First-principles data

PBEsol on r2SCAN geometries run on pristine Si0.5Ge0.5(100) in the p(2×2) asymmetric-dimer configuration, one impact of a neutral 50 eV Ar atom, incidence along the surface normal, lateral distance 0.80 Å to an Ge atom at the top and 1.81 Å to an Ge atom 1.5 Å below the top, slab temperature 0 K (remark: not checked against measurements; not converged with the k-mesh; one trajectory, not a mean) finished: post-impact energy of the relaxed slab and all species leaving it, kinetic energy excluded, with respect to the original slab and the isolated projectile = 11.46 eV
r²SCAN run on N6Ta5 (P6_3/mcm), calcium diffusing interstitially (remark: not checked against measurements; the ideal crystal is unstable in this method; a lower path may be missing; may be a little too low, as the path may rely on the cell's periodic images) finished: activation energy for migration in the [001] direction = 8.08 eV, solution energy at the highest saddle point, relative to bulk Ca = 8.14 eV
r2SCAN+rVV10 run on NH2/NH-terminated β-Si3N4(10-10) (4.5 NH2/nm², 4.5 NH/nm²), etch step (*N)SiF3 + HF(g) → *NH + SiF4(g) (HF breaking the last Si-N back bond; once the site has reacted with 2 HF; the site also has a dative bond to *NH2), 1.32 nm² supercell (remark: this method missed its lab check on barriers) finished: activation energy from the adsorbed state = 1.10 eV, ΔE_TS vs. isolated reactants = 0.27 eV, activation energy of the reverse reaction starting from the adsorbed products = 1.73 eV
r2SCAN on HSE06 geometries run on ordered Hf0.5Zr0.5O2 (Pc), pair made of aluminum on the hafnium site and tungsten on the hafnium site, polar orthorhombic phase, Hf and Zr in alternate (001) planes, charge 0, spin 1/2, about C1 symmetry, nucleus: Hf with 7 O at 2.03 to 2.26 Å, 3.79 Å from the atom with the most spin finished: integrated spin magnetization in the atom's Voronoi volume = 0.003 electrons
transition-state theory on RPBE with PBEsol's prefactor run on a single Hf adatom at an A step (with a square microfacet) of Hf(0001) (remark: the same calculation in r2SCAN+rVV10 missed its lab check on barriers; the slab's magnetism may be an artefact) finished: Γ_edge per path for hops along the step foot at 25 °C = 4.4 s⁻¹, Γ_edge per path for hops along the step foot at 100 °C = 1000 s⁻¹, Γ_edge per path for hops along the step foot at 250 °C = 490000 s⁻¹, Γ_edge per path for hops along the step foot at 400 °C = 1.5e+07 s⁻¹
r²SCAN run on amorphous oxide of In and Zn in the atomic ratio 1:3, Zn atom (bonded to 4 O at 1.90 to 2.05 Å) (the higher in coupling of 2 such), melt-quench model no. 6, without defects (remark: such values missed their lab check; a learned potential made the glass) finished: nuclear quadrupole coupling constant C_Q of ⁶⁷Zn = 21.5 MHz, asymmetry η_Q of the quadrupole coupling tensor = 0.87
ωB97X-D3(BJ) run on gas-phase formation of SiBr(CH3)3 and CH4 from Si(CH3)4 and HBr by protonolysis finished: new Si–Br bond length in the first product = 2.24 angstrom, Mayer's bond order for the new silicon-bromine bond in the first-listed product = 1.06, first product's Hirshfeld charge on silicon = 0.37 e, length of the newly formed H–C bond in the second product = 1.10 angstrom, H–C Mayer bond order in the second product (new bond) = 1.00
LAK + Landauer transport run on tin at the (001) twist boundary (Σ5) of fcc iridium, replacing Ir, 1.35 solute atoms per nm² (remark: the same calculation in r2SCAN missed its lab check on pure metals' clean boundaries; may not be converged) finished: segregation-induced change in GB specific resistance = 0.153 fΩ m², RA = 0.777 fΩ m², ⟨R⟩, average electron reflection probability = 60.8 %, conductance per area from the Landauer formula = 0.7820 ×10¹⁵ S/m²
HSE06 on r2SCAN geometries run on amorphous In-Ga-Zn oxide (In:Ga:Zn = 1:1:4), Zn atom (bonded to 4 O and 1 H; to 4 O without the defect; 1.67 Å from the defect) at interstitial H (charge -1; as H on metal; nearest metals Zn at 1.6 Å, Zn at 1.7 Å, Ga at 3.0 Å, Ga at 3.1 Å and Zn at 3.6 Å) (remark: such values missed their lab check; a learned potential made the glass; usually not the lowest form at this charge) finished: nuclear quadrupole coupling constant C_Q of ⁶⁷Zn = -16.1 MHz
r²SCAN run on amorphous In-Ga oxide (In:Ga = 1:5), Ga atom (bonded to 4 O; to 5 O without the defect; 2.13 Å from the defect) at an O vacancy (charge 0; the missing O was bonded to 3 Ga; nearest metals Ga at 1.5 Å, Ga at 2.0 Å, Ga at 2.1 Å, In at 3.5 Å and Ga at 3.7 Å) (remark: such values missed their lab check; a learned potential made the glass; the sign means little, as η is near 1) finished: quadrupole interaction constant C_Q of the ⁷¹Ga nucleus = -19.8 MHz, asymmetry η_Q of the quadrupole coupling tensor = 0.99
HSE06 on r2SCAN geometries run on Si-doped MgZnO2 (Pmc2₁), 12.5% Si_Mg, 2.6×10²¹ cm⁻³, ordered alloy, neutral dopants in a periodic supercell, undoped r2SCAN lattice parameters, without SOC (remark: this method missed its lab check) finished: theoretical E_g(charged) − E_g(neutral) for the undoped host with as many extra electrons in jellium = -0.514 eV, optical band gap widening (undoped host, same electron concentration, jellium background) = 1.956 eV, m*_e,opt of the undoped host at matched carrier density with jellium compensation = 0.654 m0, Drude plasma frequency of the pristine host with the same electron concentration and a uniform compensating background = 3.34 eV
r2SCAN with a full core hole run on amorphous In-Ga-Zn oxide (In:Ga:Zn = 1:4:1), O atom (neighbours Ga at 1.86 Å (which has 4 O), Ga at 1.90 Å (4 O), Ga at 2.03 Å (5 O); 2.52 Å from the defect) at an O vacancy (charge +2; the missing O was bonded to 1 In and 2 Ga; nearest metals Ga at 2.6 Å, In at 2.6 Å, Ga at 2.8 Å, Ga at 3.0 Å and Ga at 3.2 Å), 1 eV broadening, energy scale calibrated to ZnO's measured peak (remark: such values missed their lab check; a learned potential made the glass) finished: photon energy at which the O K-edge absorption cross section first reaches 0.25 Mb = 532.71 eV, O K-edge XAS centroid (528–548 eV) = 538.56 eV, position of the 1st of 2 absorption peaks at the O K edge = 535.0 eV, O K-edge XAS peak position (peak 2 of 2) = 537.9 eV
r2SCAN + transition-state theory with a kT/h prefactor run on Ge dangling bond with mixed back-bonding (two Si, one Ge) near SiO2-covered relaxed Si0.5Ge0.5(001), 0.9 Å into the Si0.5Ge0.5 from interface 1, total charge 0, reaction: Ge-H + HF → Ge-F + H2 (remark: one path at one site in one model; not checked against measurements) finished: log10 of the zero-point-energy-corrected forward reaction frequency in Hz (s⁻¹) at 125 °C = -8.0, log10 of the zero-point-energy-corrected forward reaction frequency in Hz (s⁻¹) at 400 °C = 0.8, log10 of the ZPE-corrected reverse rate constant in s⁻¹ at 125 °C = 2.2, log10 of the ZPE-corrected reverse rate constant in s⁻¹ at 400 °C = 6.8
r2SCAN+rVV10 on rescaled rev-vdW-DF2 geometries run on S absorbed interstitially just under the (111) surface of Pd, S in its lowest-energy position at depths up to 2.15 Å, 1.7 atoms nm⁻² (remark: the same calculation in rev-vdW-DF2 missed its lab check on pure metals; a host atom moved far off its site) finished: energy change on absorbing S from H2S(g) and releasing H2(g) (negative if energetically favourable) = -0.73 eV, E − E(S on surface) = 1.28 eV
r²SCAN run on Mo (Im-3m), (100) cleavage through a layer of substitutional V on Mo sites, V areal density 2.52 nm⁻², i.e. 1 per 4 in-plane primitive cells, uncharged cell, interlayer spacing 1.58 Å at the cut (remark: this method missed its lab check; r2SCAN probably overstates the clean faces' magnetism) finished: relaxed ΔW_sep per V atom (bulk-to-surface E_seg, negative if embrittling) = 0.01 eV, relative change in relaxed W_sep vs. the pure crystal = 0.1 %
HSE run on interstitial O near the a-ZrO2/a-SiO2 interface, depth of 0.8 Å in amorphous ZrO2 from interface 1, 2 O neighbor(s) in charge state +2, 3 Zr neighbor(s) in charge state -2 (remark: one site in one model; its depth differs with its charge; this method missed its lab check) finished: Fermi contact coupling of 17O at the atom carrying the most spin, charge state -1 = -59.5 MHz